Simulation summary

Formula	Symmetry	Method	Harmonic mean of the directional hole effective masses [m_e]
In3GaTeS3	Pm, monoclinic	MS-PBEl	3.913
Mg2Zn3STe4	R3m	r2SCAN meta-GGA	0.327